Ga1 I2 K1 (No. 8) / r2SCAN+rVV10 / formation energy: -1.0 eV per atom